Calculated properties

Within DFT-PBE, FeMnGe2 (P6/mmm) (biaxial ε_∥ = +1%, (0001) plane) is found to have a density of states within about 0.4 eV of the Fermi level of 0.837 states/eV per atom, a spin polarisation near the Fermi level of -19.19 % and a largest spin moment on one atom of 1.722 μB. SnGaIn10 (C2) ((001) in-plane biaxial strain of +2.4%, no out-of-plane cell relaxation) was studied in DFT-PBE, where its density of states within about 0.4 eV of the Fermi level equals 0.493 states/eV per atom and its mean in-plane stress, positive in tension equals 1.644 GPa. Measurements on Mn0.50Zn0.50 (alloy, β1, CsCl type, Pm-3m) find an ordered moment of 3.4 μB (for Mn, canted, total Mn moment, neutron diffraction). Within DFT-PBE, CsCl-type ZnMn is found to have a density of states within about 0.4 eV of the Fermi level of 0.608 states/eV per atom and a largest spin moment on one atom of 3.371 μB. GeSi3C3Sn (Pm) (+0.75% [001] uniaxial strain) was studied in DFT (LDA), where its density of states within about 0.4 eV of the Fermi level equals 0.100 states/eV per atom, its energy relative to the unstrained cell equals 0.654 meV/atom and its uniaxial stress, positive in tension equals 2.040 GPa. Ta2ZrC3 (P-3m1) was studied in revPBE, where its density of states within about 0.4 eV of the Fermi level equals 0.292 states/eV per atom. ReSn3S4Se4 (P3m1) (at 4 GPa) was studied in DFT-r2SCAN, where its density of states within about 0.4 eV of the Fermi level equals 0.321 states/eV per atom. Within rev-vdW-DF2, Ta2ZrHfO8 (Pm) (-4.5% [100] uniaxial strain) is found to have a density of states within about 0.4 eV of the Fermi level of 0.391 states/eV per atom. Within DFT (LDA), Pt7TiSi5Ge3 (Pm) (+0.75% [100] uniaxial strain) is found to have a density of states within about 0.4 eV of the Fermi level of 0.401 states/eV per atom, an energy relative to the unstrained cell of 0.399 meV/atom and a uniaxial stress, positive in tension of 1.011 GPa. Within DFT-r2SCAN, Ti8CN7 (Cmmm) (biaxial ε_∥ = +3%, (001) plane) is found to have a density of states within about 0.4 eV of the Fermi level of 0.414 states/eV per atom, an energy relative to the unstrained cell of 32.08 meV/atom and a mean in-plane stress, positive in tension of 16.81 GPa. Within SCAN, Pt6HfSi6 (P6/mmm) (at 10 GPa) (remark: doubtful) is found to have a density of states within about 0.4 eV of the Fermi level of 0.399 states/eV per atom. MoSn3S8 (R-3m) (+1% biaxial strain in the (0001) plane) was studied in DFT-PBE, where its density of states within about 0.4 eV of the Fermi level equals 0.478 states/eV per atom, its energy relative to the unstrained cell equals 0.983 meV/atom and its mean in-plane stress, positive in tension equals 0.664 GPa. Within DFT-PBE, MoTa5C6 (C2/m) (at 5 GPa) is found to have a density of states within about 0.4 eV of the Fermi level of 0.339 states/eV per atom. A two-dimensional (2D) nanosheet of CuO was studied in DFT-PBE, where its density of states within about 0.4 eV of the Fermi level equals 0.439 states/eV per atom. Pb3SiS8 (R-3m) was studied in DFT-PBEsol, where its density of states within about 0.4 eV of the Fermi level equals 0.299 states/eV per atom. Within DFT-PBEsol, Ni5CoFe6 (P4/mmm) is found to have a density of states within about 0.4 eV of the Fermi level of 0.839 states/eV per atom and a largest spin moment on one atom of 2.620 μB. Ba3SrCo4O12 (Pm) (spins alternating (001) planes) was studied in DFT-PBE, where its density of states within about 0.4 eV of the Fermi level equals 0.442 states/eV per atom and its largest spin moment on one atom equals 0.784 μB. Ni13Y3B2 (P6/mmm) was studied in DFT-PBE, where its density of states within about 0.4 eV of the Fermi level equals 0.782 states/eV per atom, its spin polarisation near the Fermi level equals -3.03 % and its largest spin moment on one atom equals 0.052 μB. NbO2 (C2/m) (+2.4% biaxial strain in the (100) plane, other dimensions held) was studied in DFT-PBEsol, where its density of states within about 0.4 eV of the Fermi level equals 0.312 states/eV per atom, its energy relative to the unstrained cell equals 16.92 meV/atom and its mean in-plane stress, positive in tension equals 8.338 GPa. Within DFT-PBE, Ru9WTa2 (P4/mmm) is found to have a density of states within about 0.4 eV of the Fermi level of 1.010 states/eV per atom. W3ZrSe8 (Pmm2) (+1% uniaxial strain along [001]) was studied in DFT (LDA), where its density of states within about 0.4 eV of the Fermi level equals 0.326 states/eV per atom. NbZrHfN3 (P-3m1) (-1% [11-20] uniaxial strain) was studied in DFT-PBE, where its density of states within about 0.4 eV of the Fermi level equals 0.389 states/eV per atom, its energy relative to the unstrained cell equals 1.189 meV/atom and its uniaxial stress, positive in tension equals -3.163 GPa. NbTa2CN2 (Cm) (ordered, space group Cm, 44% unlike pairs) was studied in optB88-vdW, where its density of states within about 0.4 eV of the Fermi level equals 0.232 states/eV per atom. Al2Mo (I41/amd) (at 6 GPa) was studied in PW91 (remark: doubtful: the average over energy may be far from the value at the Fermi level itself, and can even change the other way), where its density of states within about 0.4 eV of the Fermi level equals 0.754 states/eV per atom. Within DFT-PBE, Zr3La2Li2Se10 (I4/mmm) (at 4 GPa) (remark: doubtful) is found to have a density of states within about 0.4 eV of the Fermi level of 0.083 states/eV per atom. Sb (P63/mmc) was studied in DFT-PBE (remark: doubtful), where its density of states within about 0.4 eV of the Fermi level equals 0.455 states/eV per atom. Within PW91, cubic Ti2C (biaxial ε_∥ = -0.8%, (110) plane) is found to have a density of states within about 0.4 eV of the Fermi level of 0.540 states/eV per atom. Experimentally, NiCo (Fm-3m) has an ordered moment of 1.8 μB (for Co, neutron diffraction). Within DFT (LDA), NiCo (Fd-3m) is found to have a density of states within about 0.4 eV of the Fermi level of 1.250 states/eV per atom, a spin polarisation near the Fermi level of -57.42 % and a largest spin moment on one atom of 1.589 μB. Mo3SnS8 (P-6m2) (+1% biaxial strain in the (0001) plane) was studied in rev-vdW-DF2, where its density of states within about 0.4 eV of the Fermi level equals 0.085 states/eV per atom, its energy relative to the unstrained cell equals 2.503 meV/atom and its mean in-plane stress, positive in tension equals 2.348 GPa. Fe3Ru3Gd2Si4 (P2/m) was studied in DFT-PBEsol (remark: doubtful), where its density of states within about 0.4 eV of the Fermi level equals 0.802 states/eV per atom, its spin polarisation near the Fermi level equals 36.55 % and its largest spin moment on one atom equals 6.857 μB. Ni4MgS6 (R-3) was studied in DFT-PBEsol, where its density of states within about 0.4 eV of the Fermi level equals 0.586 states/eV per atom. AlCr2Ti2N3 (P63mc) (biaxial ε_∥ = -1.5%, (0001) plane) was studied in DFT-PBE, where its density of states within about 0.4 eV of the Fermi level equals 0.493 states/eV per atom, its energy relative to the unstrained cell equals 6.669 meV/atom and its mean in-plane stress, positive in tension equals -6.490 GPa. Within rVV10, NiGe2 (Cmce) is found to have a density of states within about 0.4 eV of the Fermi level of 0.372 states/eV per atom.